At the r²SCAN level, Si3N4 [#176] (β-Si3N4-type lattice, compressed along [2-1-10], other strains unconstrained) (remark: the structure may change to another form before the highest stress) shows a d(Si–N) of the most stretched bond at compressive strain εc = 18.5% of 1.772 Å, a d(Si–N) of the most stretched bond at compressive strain εc = 19% of 1.772 Å, a d(Si–N) of the most stretched bond at compressive strain εc = 20% of 1.775 Å, a d(Si–N) of the most stretched bond at compressive strain εc = 22% of 1.781 Å, a d(Si–N) of the most stretched bond at compressive strain εc = 24% of 1.787 Å and a d(Si–N) of the most stretched bond at compressive strain εc = 25% of 1.792 Å.